crystal, case, functional, remark, result
adsorbed SiH₂Cl₂ on 4H-SiC(0001):H with every surface Si site bearing one H, "intact molecule, surface coverage 1.02 nm^-2", ωB97M-V//r2SCAN+rVV10, not checked against measurements, adsorption energy (negative if bound) -0.31 eV
CH₄ on the mixed aluminum/rhodium-terminated RhAl (110) surface, -, r2SCAN+rVV10//rev-vdW-DF2, the same calculation in rev-vdW-DF2 missed its lab check, adsorption energy E_ads (negative = bound) -0.15 eV
"atomic O adsorbed on fluorinated bixbyite Y2O3(111), with 3.1 bridging F per nm²", θ = 0.52 nm⁻², HSE06-D3//r2SCAN+rVV10, not checked against measurements, adsorption energy (negative if bound) -2.79 eV; E(adsorbate/surface) − E(surface) − ½E(O₂) -0.08 eV
HfCl4 adsorbed on bare Ti(0001), "coverage 0.84 per nm², intact", r2SCAN+rVV10, "this method missed its lab check; may include a change of the slab's magnetic state; the slab's magnetism is unchecked; the slab's magnetism is probably much exaggerated; at best metastable, as a reacted form is lower in r2SCAN+rVV10", adsorption energy (negative if bound) -4.27 eV